Relaxed structures from a DFT study of Ni at the Σ9 (111)/(-1-15)[1-10] asymmetric tilt grain boundary in fcc Cu

They can include metastable forms and reference structures, such as a clean host or a free molecule. Learned potentials proposed many of the starting structures, and made any amorphous part.

A periodic cell (Cu215Ni), relaxed in r2SCAN with the first 36 atoms held:
216
Lattice="7.5851 0 0 0 13.1378 0 0 6.1468 25.0538" pbc="T T T"
Cu 1.896 10.55 0.314
Cu 4.425 10.55 0.314
Cu 6.953 10.55 0.314
Cu 0.632 3.901 0.611
Cu 3.16 3.901 0.611
Cu 5.689 3.901 0.611
Cu 0.632 8.397 0.719
Cu 3.16 8.397 0.719
Cu 5.689 8.397 0.719
Cu 0.632 12.744 0.746
Cu 3.16 12.744 0.746
Cu 5.689 12.744 0.746
Cu 1.896 1.789 0.836
Cu 4.425 1.789 0.836
Cu 6.953 1.789 0.836
Cu 1.896 6.117 0.781
Cu 4.425 6.117 0.781
Cu 6.953 6.117 0.781
Cu 0.632 15.671 23.063
Cu 3.16 15.671 23.063
Cu 5.689 15.671 23.063
Cu 1.896 9.427 23.231
Cu 4.425 9.427 23.231
Cu 6.953 9.427 23.231
Cu 0.632 18.055 23.549
Cu 3.16 18.055 23.549
Cu 5.689 18.055 23.549
Cu 0.632 11.553 23.761
Cu 3.16 11.553 23.761
Cu 5.689 11.553 23.761
Cu 0.632 7.413 23.896
Cu 3.16 7.413 23.896
Cu 5.689 7.413 23.896
Cu 1.896 13.727 23.872
Cu 4.425 13.727 23.872
Cu 6.953 13.727 23.872
Cu 0.636 9.896 2.626
Cu 3.164 9.896 2.626
Cu 5.693 9.896 2.626
Cu 1.899 12.027 2.745
Cu 4.428 12.027 2.745
Cu 6.957 12.027 2.745
Cu 0.636 1.078 2.838
Cu 3.164 1.078 2.838
Cu 5.692 1.078 2.838
Cu 1.901 3.29 2.792
Cu 4.43 3.29 2.793
Cu 6.958 3.29 2.792
Cu 0.636 5.44 2.808
Cu 3.164 5.44 2.808
Cu 5.693 5.44 2.808
Cu 1.9 7.662 2.763
Cu 4.428 7.663 2.763
Cu 6.957 7.662 2.763
Cu 0.641 6.933 4.821
Cu 3.169 6.933 4.821
Cu 5.697 6.933 4.821
Cu 1.905 9.145 4.75
Cu 4.433 9.145 4.752
Cu 6.962 9.145 4.75
Cu 0.64 11.312 4.789
Cu 3.168 11.312 4.788
Cu 5.697 11.312 4.788
Cu 0.641 2.556 4.872
Cu 3.169 2.556 4.872
Cu 5.698 2.556 4.872
Cu 1.905 4.733 4.886
Cu 4.433 4.733 4.886
Cu 6.961 4.733 4.886
Cu 1.904 13.498 4.851
Cu 4.433 13.498 4.851
Cu 6.961 13.498 4.851
Cu 0.641 8.408 6.837
Cu 3.169 8.408 6.837
Cu 5.699 8.408 6.837
Cu 1.906 1.827 6.936
Cu 4.435 1.827 6.935
Cu 6.963 1.827 6.936
Cu 1.905 6.208 6.898
Cu 4.433 6.209 6.898
Cu 6.961 6.208 6.898
Cu 1.905 10.583 6.852
Cu 4.434 10.584 6.853
Cu 6.962 10.583 6.852
Cu 0.642 12.779 6.872
Cu 3.171 12.779 6.872
Cu 5.699 12.779 6.872
Cu 0.641 3.994 6.971
Cu 3.169 3.995 6.971
Cu 5.698 3.994 6.971
Cu 1.911 7.701 8.914
Cu 4.439 7.702 8.913
Cu 6.967 7.701 8.914
Cu 0.646 9.85 8.933
Cu 3.174 9.851 8.933
Cu 5.703 9.851 8.933
Cu 1.911 12.063 8.885
Cu 4.44 12.064 8.886
Cu 6.969 12.063 8.885
Cu 0.645 5.479 8.954
Cu 3.174 5.479 8.955
Cu 5.701 5.479 8.954
Cu 0.647 14.249 8.982
Cu 3.175 14.249 8.979
Cu 5.703 14.25 8.979
Cu 1.91 3.241 9.097
Cu 4.438 3.242 9.094
Cu 6.967 3.241 9.096
Cu 0.65 7.022 10.941
Cu 3.18 7.023 10.941
Cu 5.706 7.023 10.941
Cu 0.652 11.354 10.885
Cu 3.179 11.355 10.886
Cu 5.71 11.355 10.885
Cu 1.912 4.745 10.992
Cu 4.44 4.742 10.995
Cu 6.968 4.745 10.992
Cu 1.916 13.541 10.983
Cu 4.442 13.54 10.981
Cu 6.969 13.541 10.984
Cu 1.919 9.24 11.118
Cu 4.447 9.243 11.118
Cu 6.975 9.24 11.118
Cu 0.649 15.735 11.419
Cu 3.177 15.734 11.426
Cu 5.706 15.734 11.426
Cu 0.64 5.541 12.898
Cu 3.167 5.542 12.899
Cu 5.699 5.542 12.899
Cu 1.912 11.87 12.88
Cu 4.442 11.865 12.878
Cu 6.971 11.87 12.88
Cu 1.904 7.722 13.015
Cu 4.433 7.724 13.013
Cu 6.963 7.722 13.015
Cu 1.91 14.371 13.242
Cu 4.448 14.362 13.234
Cu 6.985 14.372 13.242
Cu 3.175 9.853 13.548
Cu 5.705 9.853 13.549
Cu 0.647 9.855 13.551
Cu 4.433 3.606 13.729
Cu 1.896 3.606 13.752
Cu 6.968 3.606 13.752
Cu 3.179 12.748 14.729
Cu 5.706 12.748 14.73
Cu 0.65 12.758 14.73
Cu 1.9 6.106 14.876
Cu 4.43 6.108 14.873
Cu 6.96 6.106 14.876
Cu 1.915 8.507 15.322
Cu 4.443 8.508 15.321
Cu 6.971 8.506 15.321
Ni 0.647 15.128 15.285
Cu 3.167 15.137 15.277
Cu 5.712 15.136 15.278
Cu 1.908 10.897 15.754
Cu 4.438 10.897 15.757
Cu 6.967 10.896 15.753
Cu 0.637 4.319 15.944
Cu 3.167 4.332 15.95
Cu 5.692 4.332 15.951
Cu 1.906 13.444 16.714
Cu 4.438 13.438 16.718
Cu 6.972 13.445 16.714
Cu 0.641 6.884 16.832
Cu 3.169 6.885 16.831
Cu 5.698 6.885 16.832
Cu 0.644 9.284 17.352
Cu 3.172 9.285 17.352
Cu 5.701 9.285 17.351
Cu 1.899 15.83 17.355
Cu 4.432 15.832 17.363
Cu 6.965 15.83 17.355
Cu 0.64 11.659 17.892
Cu 3.167 11.659 17.892
Cu 5.699 11.659 17.892
Cu 1.9 5.117 18.01
Cu 4.429 5.118 18.012
Cu 6.958 5.117 18.01
Cu 0.642 14.163 18.765
Cu 3.168 14.162 18.763
Cu 5.699 14.162 18.762
Cu 1.905 7.623 18.877
Cu 4.433 7.623 18.878
Cu 6.961 7.623 18.877
Cu 1.902 9.996 19.42
Cu 4.431 9.997 19.419
Cu 6.959 9.996 19.42
Cu 0.637 16.584 19.41
Cu 3.163 16.584 19.409
Cu 5.695 16.584 19.409
Cu 1.901 12.393 19.94
Cu 4.43 12.395 19.939
Cu 6.958 12.393 19.94
Cu 0.635 5.843 20.054
Cu 3.163 5.842 20.055
Cu 5.692 5.842 20.055
Cu 1.903 14.948 20.831
Cu 4.431 14.949 20.83
Cu 6.959 14.948 20.83
Cu 0.637 8.382 21.015
Cu 3.165 8.382 21.015
Cu 5.693 8.382 21.015
Cu 0.631 10.769 21.454
Cu 3.16 10.769 21.453
Cu 5.689 10.769 21.453
Cu 1.897 17.279 21.503
Cu 4.425 17.279 21.503
Cu 6.954 17.279 21.503
Cu 0.637 13.168 21.897
Cu 3.166 13.168 21.897
Cu 5.694 13.168 21.897
Cu 1.897 6.531 22.045
Cu 4.425 6.531 22.045
Cu 6.953 6.531 22.045

A periodic cell (Cu215Ni), relaxed in r2SCAN with the first 36 atoms held:
216
Lattice="7.5851 0 0 0 13.1378 0 0 6.1468 25.0538" pbc="T T T"
Cu 1.896 10.55 0.314
Cu 4.425 10.55 0.314
Cu 6.953 10.55 0.314
Cu 0.632 3.901 0.611
Cu 3.16 3.901 0.611
Cu 5.689 3.901 0.611
Cu 0.632 8.397 0.719
Cu 3.16 8.397 0.719
Cu 5.689 8.397 0.719
Cu 0.632 12.744 0.746
Cu 3.16 12.744 0.746
Cu 5.689 12.744 0.746
Cu 1.896 1.789 0.836
Cu 4.425 1.789 0.836
Cu 6.953 1.789 0.836
Cu 1.896 6.117 0.781
Cu 4.425 6.117 0.781
Cu 6.953 6.117 0.781
Cu 0.632 15.671 23.063
Cu 3.16 15.671 23.063
Cu 5.689 15.671 23.063
Cu 1.896 9.427 23.231
Cu 4.425 9.427 23.231
Cu 6.953 9.427 23.231
Cu 0.632 18.055 23.549
Cu 3.16 18.055 23.549
Cu 5.689 18.055 23.549
Cu 0.632 11.553 23.761
Cu 3.16 11.553 23.761
Cu 5.689 11.553 23.761
Cu 0.632 7.413 23.896
Cu 3.16 7.413 23.896
Cu 5.689 7.413 23.896
Cu 1.896 13.727 23.872
Cu 4.425 13.727 23.872
Cu 6.953 13.727 23.872
Cu 0.636 9.898 2.625
Cu 3.164 9.898 2.626
Cu 5.693 9.898 2.626
Cu 1.899 12.029 2.744
Cu 4.428 12.029 2.744
Cu 6.956 12.029 2.744
Cu 0.636 1.081 2.837
Cu 3.164 1.08 2.837
Cu 5.693 1.08 2.837
Cu 1.901 3.293 2.792
Cu 4.43 3.292 2.791
Cu 6.959 3.292 2.792
Cu 0.636 5.442 2.809
Cu 3.164 5.442 2.808
Cu 5.693 5.442 2.809
Cu 1.9 7.664 2.763
Cu 4.428 7.664 2.764
Cu 6.957 7.664 2.763
Cu 1.905 9.148 4.75
Cu 6.962 9.149 4.75
Cu 0.641 6.936 4.822
Cu 3.168 6.935 4.823
Cu 5.699 6.935 4.824
Cu 4.433 9.148 4.75
Cu 0.64 11.316 4.787
Cu 3.168 11.316 4.787
Cu 5.697 11.316 4.787
Cu 1.905 13.503 4.848
Cu 4.433 13.503 4.848
Cu 6.961 13.503 4.848
Cu 0.641 2.562 4.872
Cu 3.17 2.561 4.869
Cu 5.698 2.561 4.869
Cu 1.905 4.737 4.886
Cu 4.433 4.737 4.885
Cu 6.962 4.737 4.886
Cu 0.641 8.412 6.835
Cu 3.169 8.41 6.836
Cu 5.7 8.41 6.836
Cu 1.906 10.588 6.85
Cu 4.433 10.587 6.85
Cu 6.962 10.588 6.85
Cu 1.906 1.837 6.931
Cu 4.435 1.834 6.931
Cu 6.963 1.836 6.931
Cu 1.898 6.209 6.904
Cu 4.432 6.212 6.898
Cu 6.967 6.208 6.904
Cu 0.643 12.787 6.867
Cu 3.171 12.786 6.868
Cu 5.699 12.786 6.867
Cu 0.64 4.007 6.978
Cu 3.17 4.001 6.968
Cu 5.697 4.001 6.968
Ni 0.645 5.489 8.949
Cu 3.164 5.489 8.95
Cu 5.711 5.488 8.95
Cu 1.905 7.695 8.91
Cu 4.439 7.706 8.911
Cu 6.973 7.695 8.91
Cu 0.645 9.852 8.929
Cu 3.171 9.851 8.93
Cu 5.704 9.851 8.93
Cu 1.911 12.072 8.877
Cu 4.44 12.071 8.877
Cu 6.969 12.072 8.877
Cu 0.647 14.263 8.975
Cu 3.173 14.264 8.974
Cu 5.705 14.264 8.974
Cu 1.903 3.264 9.086
Cu 4.438 3.254 9.09
Cu 6.972 3.263 9.085
Cu 0.65 7.025 10.929
Cu 3.18 7.037 10.937
Cu 5.706 7.037 10.936
Cu 0.652 11.363 10.873
Cu 3.18 11.364 10.873
Cu 5.709 11.364 10.873
Cu 1.904 4.764 10.976
Cu 4.44 4.758 10.983
Cu 6.976 4.763 10.975
Cu 1.914 13.548 10.971
Cu 6.97 13.549 10.971
Cu 4.442 13.551 10.971
Cu 1.918 9.252 11.118
Cu 4.447 9.253 11.118
Cu 6.976 9.252 11.118
Cu 0.648 15.744 11.415
Cu 3.175 15.748 11.419
Cu 5.706 15.749 11.419
Cu 0.641 5.554 12.888
Cu 3.169 5.551 12.888
Cu 5.699 5.551 12.888
Cu 1.914 11.869 12.867
Cu 4.442 11.869 12.866
Cu 6.97 11.869 12.867
Cu 1.904 7.733 13.011
Cu 4.434 7.731 13.012
Cu 6.963 7.733 13.011
Cu 1.917 14.368 13.225
Cu 4.445 14.365 13.226
Cu 6.974 14.368 13.225
Cu 0.647 9.862 13.559
Cu 3.176 9.861 13.559
Cu 5.704 9.861 13.56
Cu 1.906 3.614 13.721
Cu 4.434 3.613 13.72
Cu 6.963 3.614 13.72
Cu 0.649 12.745 14.723
Cu 3.177 12.745 14.723
Cu 5.706 12.745 14.723
Cu 1.902 6.108 14.867
Cu 4.431 6.108 14.868
Cu 6.959 6.108 14.867
Cu 1.915 8.507 15.322
Cu 4.443 8.507 15.322
Cu 6.971 8.507 15.322
Cu 0.646 15.136 15.271
Cu 3.175 15.136 15.271
Cu 5.703 15.136 15.271
Cu 1.908 10.896 15.761
Cu 4.437 10.897 15.762
Cu 6.965 10.896 15.762
Cu 0.637 4.331 15.946
Cu 3.166 4.331 15.947
Cu 5.694 4.331 15.946
Cu 1.909 13.433 16.716
Cu 4.438 13.433 16.717
Cu 6.966 13.433 16.716
Cu 0.641 6.881 16.828
Cu 3.169 6.881 16.828
Cu 5.699 6.881 16.828
Cu 0.644 9.28 17.354
Cu 3.172 9.281 17.354
Cu 5.7 9.281 17.354
Cu 1.905 15.83 17.362
Cu 4.433 15.829 17.363
Cu 6.961 15.83 17.362
Cu 0.639 11.655 17.897
Cu 3.168 11.654 17.897
Cu 5.696 11.655 17.898
Cu 1.901 5.115 18.011
Cu 4.429 5.116 18.012
Cu 6.958 5.116 18.011
Cu 0.641 14.159 18.763
Cu 3.169 14.159 18.764
Cu 5.698 14.159 18.764
Cu 1.904 7.62 18.876
Cu 4.433 7.619 18.875
Cu 6.962 7.62 18.876
Cu 1.902 9.993 19.421
Cu 4.43 9.993 19.422
Cu 6.958 9.993 19.422
Cu 0.637 16.583 19.412
Cu 3.165 16.583 19.412
Cu 5.694 16.583 19.413
Cu 1.901 12.391 19.942
Cu 4.429 12.391 19.942
Cu 6.958 12.391 19.942
Cu 0.635 5.841 20.055
Cu 3.163 5.841 20.055
Cu 5.692 5.841 20.056
Cu 1.903 14.947 20.831
Cu 4.431 14.947 20.83
Cu 6.96 14.947 20.831
Cu 0.637 8.38 21.016
Cu 3.165 8.38 21.015
Cu 5.694 8.38 21.015
Cu 0.631 10.767 21.454
Cu 3.159 10.768 21.454
Cu 5.688 10.768 21.454
Cu 1.897 17.278 21.504
Cu 4.425 17.278 21.504
Cu 6.954 17.278 21.504
Cu 0.637 13.167 21.897
Cu 3.166 13.167 21.898
Cu 5.694 13.167 21.898
Cu 1.897 6.53 22.046
Cu 4.425 6.53 22.046
Cu 6.954 6.53 22.046

A periodic cell (Cu215Ni), relaxed in r2SCAN with the first 36 atoms held:
216
Lattice="7.5851 0 0 0 13.1378 0 0 6.1468 25.0538" pbc="T T T"
Cu 1.896 10.55 0.314
Cu 4.425 10.55 0.314
Cu 6.953 10.55 0.314
Cu 0.632 3.901 0.611
Cu 3.16 3.901 0.611
Cu 5.689 3.901 0.611
Cu 0.632 8.397 0.719
Cu 3.16 8.397 0.719
Cu 5.689 8.397 0.719
Cu 0.632 12.744 0.746
Cu 3.16 12.744 0.746
Cu 5.689 12.744 0.746
Cu 1.896 1.789 0.836
Cu 4.425 1.789 0.836
Cu 6.953 1.789 0.836
Cu 1.896 6.117 0.781
Cu 4.425 6.117 0.781
Cu 6.953 6.117 0.781
Cu 0.632 15.671 23.063
Cu 3.16 15.671 23.063
Cu 5.689 15.671 23.063
Cu 1.896 9.427 23.231
Cu 4.425 9.427 23.231
Cu 6.953 9.427 23.231
Cu 0.632 18.055 23.549
Cu 3.16 18.055 23.549
Cu 5.689 18.055 23.549
Cu 0.632 11.553 23.761
Cu 3.16 11.553 23.761
Cu 5.689 11.553 23.761
Cu 0.632 7.413 23.896
Cu 3.16 7.413 23.896
Cu 5.689 7.413 23.896
Cu 1.896 13.727 23.872
Cu 4.425 13.727 23.872
Cu 6.953 13.727 23.872
Cu 0.636 9.894 2.627
Cu 3.164 9.894 2.626
Cu 5.692 9.894 2.627
Cu 1.899 12.026 2.743
Cu 4.428 12.026 2.743
Cu 6.956 12.026 2.743
Cu 0.635 1.078 2.837
Cu 3.164 1.078 2.837
Cu 5.692 1.078 2.837
Cu 1.901 3.29 2.793
Cu 4.43 3.29 2.793
Cu 6.957 3.29 2.793
Cu 0.636 5.439 2.81
Cu 3.164 5.439 2.81
Cu 5.692 5.439 2.811
Cu 1.9 7.66 2.764
Cu 4.428 7.66 2.765
Cu 6.956 7.661 2.764
Cu 0.64 6.93 4.825
Cu 3.168 6.929 4.825
Cu 5.697 6.929 4.825
Cu 1.905 9.143 4.75
Cu 4.433 9.142 4.75
Cu 6.961 9.142 4.75
Cu 0.639 11.311 4.786
Cu 3.168 11.31 4.785
Cu 5.696 11.31 4.785
Cu 1.904 13.498 4.847
Cu 4.432 13.498 4.847
Cu 6.961 13.498 4.847
Cu 0.64 2.556 4.873
Cu 3.169 2.555 4.872
Cu 5.697 2.555 4.873
Cu 1.904 4.731 4.89
Cu 4.432 4.73 4.891
Cu 6.961 4.731 4.89
Cu 0.641 8.404 6.837
Cu 3.169 8.404 6.837
Cu 5.698 8.404 6.837
Cu 1.905 10.581 6.847
Cu 4.433 10.581 6.847
Cu 6.962 10.581 6.847
Cu 1.905 1.827 6.934
Cu 4.434 1.827 6.933
Cu 6.963 1.827 6.934
Cu 1.904 6.203 6.906
Cu 4.433 6.203 6.906
Cu 6.961 6.204 6.906
Cu 0.642 12.782 6.869
Cu 3.17 12.779 6.865
Cu 5.699 12.778 6.865
Cu 0.64 3.992 6.98
Cu 3.167 3.992 6.98
Cu 5.699 3.991 6.98
Cu 1.91 7.697 8.917
Cu 4.438 7.697 8.916
Cu 6.967 7.698 8.917
Cu 0.645 9.847 8.927
Cu 3.173 9.847 8.927
Cu 5.702 9.847 8.927
Cu 1.911 12.063 8.875
Cu 4.439 12.062 8.875
Cu 6.968 12.063 8.875
Cu 0.644 5.474 8.969
Cu 3.171 5.473 8.968
Cu 5.703 5.473 8.968
Cu 3.174 14.248 8.971
Cu 5.701 14.248 8.97
Cu 0.646 14.257 8.982
Cu 1.905 3.237 9.113
Cu 4.437 3.24 9.1
Cu 6.968 3.236 9.113
Cu 0.649 7.022 10.944
Cu 3.177 7.021 10.944
Cu 5.708 7.021 10.944
Cu 0.652 11.354 10.871
Cu 3.179 11.356 10.872
Cu 5.709 11.356 10.871
Cu 1.904 4.726 11.017
Cu 4.439 4.735 11.009
Cu 6.974 4.725 11.017
Cu 1.907 13.542 10.967
Cu 4.441 13.538 10.967
Cu 6.974 13.542 10.966
Cu 1.918 9.244 11.115
Cu 4.446 9.243 11.112
Cu 6.974 9.244 11.115
Ni 0.647 15.717 11.391
Cu 3.165 15.724 11.408
Cu 5.715 15.723 11.409
Cu 0.641 5.565 12.907
Cu 3.169 5.563 12.906
Cu 5.698 5.563 12.905
Cu 1.913 11.867 12.863
Cu 4.442 11.867 12.864
Cu 6.971 11.867 12.863
Cu 1.905 7.739 13.018
Cu 4.433 7.739 13.016
Cu 6.962 7.739 13.018
Cu 1.912 14.365 13.209
Cu 4.447 14.366 13.219
Cu 6.983 14.365 13.208
Cu 0.647 9.866 13.564
Cu 3.176 9.865 13.563
Cu 5.704 9.865 13.562
Cu 1.899 3.604 13.677
Cu 4.433 3.614 13.707
Cu 6.966 3.604 13.677
Cu 0.649 12.747 14.716
Cu 3.177 12.749 14.716
Cu 5.707 12.749 14.715
Cu 1.902 6.119 14.88
Cu 4.431 6.118 14.879
Cu 6.959 6.12 14.88
Cu 1.915 8.516 15.328
Cu 4.443 8.515 15.327
Cu 6.971 8.516 15.328
Cu 0.647 15.139 15.256
Cu 3.173 15.138 15.258
Cu 5.706 15.138 15.258
Cu 1.909 10.905 15.764
Cu 4.437 10.904 15.764
Cu 6.965 10.905 15.764
Cu 0.637 4.33 15.928
Cu 3.163 4.33 15.929
Cu 5.696 4.33 15.93
Cu 1.909 13.438 16.709
Cu 4.438 13.437 16.71
Cu 6.967 13.438 16.709
Cu 0.641 6.89 16.837
Cu 3.17 6.889 16.836
Cu 5.698 6.89 16.837
Cu 0.644 9.288 17.358
Cu 3.172 9.288 17.358
Cu 5.7 9.288 17.358
Cu 1.903 15.833 17.351
Cu 4.433 15.833 17.352
Cu 6.962 15.833 17.351
Cu 0.639 11.662 17.898
Cu 3.168 11.662 17.897
Cu 5.697 11.662 17.898
Cu 1.9 5.116 18.002
Cu 4.429 5.115 18.001
Cu 6.958 5.116 18.002
Cu 0.641 14.164 18.758
Cu 3.17 14.164 18.757
Cu 5.698 14.164 18.757
Cu 1.905 7.624 18.881
Cu 4.433 7.625 18.882
Cu 6.961 7.625 18.881
Cu 1.902 9.999 19.424
Cu 4.43 9.999 19.424
Cu 6.958 9.999 19.424
Cu 0.637 16.584 19.406
Cu 3.165 16.585 19.405
Cu 5.695 16.585 19.405
Cu 1.901 12.397 19.942
Cu 4.429 12.398 19.942
Cu 6.958 12.397 19.942
Cu 0.635 5.84 20.051
Cu 3.163 5.84 20.05
Cu 5.691 5.84 20.05
Cu 1.903 14.949 20.827
Cu 4.431 14.949 20.826
Cu 6.959 14.949 20.827
Cu 0.637 8.383 21.018
Cu 3.165 8.383 21.019
Cu 5.693 8.383 21.019
Cu 0.631 10.771 21.455
Cu 3.159 10.771 21.455
Cu 5.688 10.771 21.455
Cu 1.897 17.279 21.502
Cu 4.426 17.278 21.501
Cu 6.954 17.279 21.502
Cu 0.637 13.171 21.898
Cu 3.166 13.171 21.898
Cu 5.694 13.17 21.898
Cu 1.897 6.53 22.043
Cu 4.425 6.529 22.044
Cu 6.953 6.53 22.043

A periodic cell (Cu215Ni), relaxed in r2SCAN with the first 36 atoms held:
216
Lattice="7.5851 0 0 0 13.1378 0 0 6.1468 25.0538" pbc="T T T"
Cu 1.896 10.55 0.314
Cu 4.425 10.55 0.314
Cu 6.953 10.55 0.314
Cu 0.632 3.901 0.611
Cu 3.16 3.901 0.611
Cu 5.689 3.901 0.611
Cu 0.632 8.397 0.719
Cu 3.16 8.397 0.719
Cu 5.689 8.397 0.719
Cu 0.632 12.744 0.746
Cu 3.16 12.744 0.746
Cu 5.689 12.744 0.746
Cu 1.896 1.789 0.836
Cu 4.425 1.789 0.836
Cu 6.953 1.789 0.836
Cu 1.896 6.117 0.781
Cu 4.425 6.117 0.781
Cu 6.953 6.117 0.781
Cu 0.632 15.671 23.063
Cu 3.16 15.671 23.063
Cu 5.689 15.671 23.063
Cu 1.896 9.427 23.231
Cu 4.425 9.427 23.231
Cu 6.953 9.427 23.231
Cu 0.632 18.055 23.549
Cu 3.16 18.055 23.549
Cu 5.689 18.055 23.549
Cu 0.632 11.553 23.761
Cu 3.16 11.553 23.761
Cu 5.689 11.553 23.761
Cu 0.632 7.413 23.896
Cu 3.16 7.413 23.896
Cu 5.689 7.413 23.896
Cu 1.896 13.727 23.872
Cu 4.425 13.727 23.872
Cu 6.953 13.727 23.872
Cu 0.636 9.896 2.626
Cu 3.164 9.896 2.626
Cu 5.693 9.896 2.626
Cu 1.899 12.028 2.744
Cu 4.428 12.028 2.744
Cu 6.956 12.028 2.744
Cu 0.636 1.079 2.838
Cu 3.164 1.079 2.838
Cu 5.692 1.079 2.838
Cu 1.902 3.29 2.792
Cu 4.43 3.291 2.793
Cu 6.958 3.291 2.793
Cu 0.636 5.44 2.809
Cu 3.164 5.44 2.809
Cu 5.693 5.44 2.809
Cu 1.9 7.663 2.763
Cu 4.429 7.662 2.764
Cu 6.957 7.663 2.764
Cu 0.641 6.933 4.823
Cu 3.169 6.933 4.823
Cu 5.698 6.933 4.823
Cu 1.905 9.145 4.751
Cu 4.434 9.145 4.75
Cu 6.962 9.145 4.75
Cu 0.64 11.312 4.787
Cu 3.169 11.312 4.787
Cu 5.697 11.313 4.787
Cu 1.905 13.5 4.849
Cu 4.433 13.499 4.85
Cu 6.962 13.499 4.85
Cu 0.642 2.558 4.873
Cu 3.17 2.558 4.872
Cu 5.699 2.557 4.873
Cu 1.905 4.733 4.888
Cu 4.433 4.734 4.887
Cu 6.962 4.734 4.887
Cu 0.642 8.408 6.838
Cu 3.17 8.408 6.838
Cu 5.699 8.408 6.837
Cu 1.907 1.829 6.934
Cu 4.436 1.829 6.935
Cu 6.964 1.829 6.935
Cu 1.905 6.209 6.902
Cu 4.433 6.208 6.901
Cu 6.963 6.208 6.901
Cu 1.906 10.584 6.85
Cu 4.434 10.584 6.85
Cu 6.962 10.584 6.85
Cu 0.643 12.78 6.87
Cu 3.171 12.78 6.869
Cu 5.699 12.78 6.87
Cu 0.641 3.996 6.975
Cu 3.17 3.996 6.974
Cu 5.699 3.995 6.973
Cu 1.911 7.702 8.917
Cu 4.439 7.701 8.915
Cu 6.968 7.702 8.916
Cu 5.703 9.85 8.932
Cu 0.646 9.85 8.932
Cu 3.174 9.85 8.932
Cu 1.912 12.064 8.881
Cu 4.441 12.064 8.881
Cu 6.969 12.064 8.881
Cu 0.646 5.48 8.962
Cu 3.174 5.48 8.961
Cu 5.703 5.479 8.958
Cu 0.648 14.252 8.976
Cu 3.176 14.252 8.976
Cu 5.704 14.252 8.977
Cu 1.911 3.244 9.098
Cu 4.439 3.244 9.098
Cu 6.966 3.244 9.1
Cu 0.652 7.027 10.945
Cu 3.18 7.026 10.944
Cu 5.709 7.027 10.942
Cu 0.654 11.355 10.88
Cu 3.181 11.355 10.88
Cu 5.71 11.355 10.879
Cu 1.913 4.744 11.001
Cu 4.44 4.746 11.002
Cu 6.97 4.746 11.003
Cu 1.915 13.538 10.976
Cu 4.444 13.537 10.974
Cu 6.972 13.537 10.975
Cu 1.92 9.243 11.127
Cu 4.448 9.244 11.12
Cu 6.977 9.245 11.121
Cu 0.649 15.731 11.416
Cu 3.178 15.731 11.416
Cu 5.706 15.732 11.419
Cu 0.649 5.553 12.908
Cu 3.165 5.552 12.908
Cu 5.699 5.555 12.905
Cu 1.914 11.866 12.874
Cu 4.442 11.863 12.875
Cu 6.971 11.863 12.875
Cu 1.909 7.72 13.025
Cu 4.436 7.727 13.016
Cu 6.967 7.726 13.017
Cu 1.918 14.369 13.229
Cu 4.445 14.36 13.228
Cu 6.977 14.361 13.228
Cu 0.65 9.852 13.558
Cu 3.175 9.853 13.557
Cu 5.705 9.853 13.555
Cu 1.906 3.62 13.739
Cu 4.434 3.608 13.713
Cu 6.963 3.609 13.714
Cu 0.651 12.746 14.728
Cu 3.177 12.747 14.728
Cu 5.707 12.746 14.727
Ni 1.901 6.11 14.872
Cu 4.422 6.11 14.875
Cu 6.968 6.109 14.875
Cu 1.911 8.492 15.323
Cu 4.44 8.507 15.323
Cu 6.968 8.507 15.324
Cu 0.646 15.139 15.273
Cu 3.178 15.139 15.274
Cu 5.704 15.138 15.27
Cu 1.91 10.889 15.755
Cu 4.438 10.896 15.759
Cu 6.967 10.896 15.759
Cu 0.645 4.341 15.942
Cu 3.159 4.341 15.94
Cu 5.694 4.332 15.94
Cu 1.91 13.437 16.719
Cu 4.439 13.437 16.718
Cu 6.966 13.437 16.718
Cu 0.644 6.88 16.821
Cu 3.162 6.88 16.822
Cu 5.696 6.884 16.827
Cu 0.644 9.281 17.351
Cu 3.171 9.281 17.351
Cu 5.7 9.284 17.354
Cu 1.905 15.835 17.361
Cu 4.432 15.835 17.359
Cu 6.962 15.835 17.359
Cu 0.641 11.656 17.894
Cu 3.169 11.655 17.894
Cu 5.697 11.657 17.896
Cu 1.9 5.119 18.01
Cu 4.427 5.118 18.007
Cu 6.957 5.118 18.007
Cu 0.642 14.163 18.763
Cu 3.17 14.163 18.763
Cu 5.699 14.164 18.763
Cu 1.903 7.62 18.873
Cu 4.43 7.62 18.871
Cu 6.962 7.621 18.872
Cu 1.902 9.994 19.42
Cu 4.43 9.994 19.42
Cu 6.96 9.994 19.42
Cu 0.637 16.586 19.411
Cu 3.166 16.586 19.411
Cu 5.694 16.587 19.41
Cu 1.902 12.392 19.94
Cu 4.43 12.393 19.94
Cu 6.959 12.393 19.94
Cu 0.634 5.842 20.055
Cu 3.163 5.842 20.055
Cu 5.691 5.844 20.053
Cu 1.903 14.948 20.831
Cu 4.432 14.949 20.83
Cu 6.96 14.949 20.83
Cu 0.637 8.38 21.013
Cu 3.164 8.38 21.013
Cu 5.693 8.381 21.012
Cu 0.632 10.768 21.453
Cu 3.16 10.768 21.453
Cu 5.689 10.768 21.453
Cu 1.897 17.279 21.504
Cu 4.426 17.279 21.504
Cu 6.953 17.279 21.504
Cu 0.637 13.168 21.897
Cu 3.166 13.168 21.897
Cu 5.695 13.168 21.897
Cu 1.897 6.53 22.046
Cu 4.425 6.531 22.045
Cu 6.953 6.531 22.045
